formula, case, functional, remark, "C 1s BE (vs. E_vac of the adsorbate-free surface, one-point calibration to experiment) [eV]"
α-cristobalite SiO2(101) with 4.9 single silanols per nm², "C atom (in C9H17N2O3Ti; bonded to 3 H and N; one of 4 alike) of the adsorbed product of the step O-Ti(C5H5)(NMe2)2* + O3 → O-Ti(NMe2)2(C5H5O3)* (earlier: TiCp(NMe2)3 binds at O-H and loses NMe2 as HNMe2), coverage 0.61 per nm²", r²SCAN ΔSCF on r²SCAN+rVV10 geometries, "its lab check passed, but had no case like this; the product may have lower forms", 291.27